Ir
functional: DFT (PBE)
density of states within about 0.2 eV of the Fermi energy: 0.975 states/eV per atom
Fermi-surface average of v_F: 7.500 10⁵ m/s
modulus of rigidity (Hill average): 222.8 GPa
Hill Young's modulus E_H: 551.1 GPa
elastic stiffness coefficient c11: 587.9 GPa
elastic stiffness coefficient c12: 229.9 GPa
measured: shear modulus = 209.6 GPa (polycrystal, 293 K), Young's modulus = 517 GPa (fcc, 293 K, static), C11 = 600 GPa (single crystal, 294 K), C12 = 242 GPa (single crystal, 300 K)

cobalt copper carbide (CoCuC₂) (space group No. 38)
functional: DFT (PBE)
remark: doubtful
density of states within about 0.2 eV of the Fermi energy: 0.635 states/eV per atom
spin polarization P close to the Fermi level: -15.84 %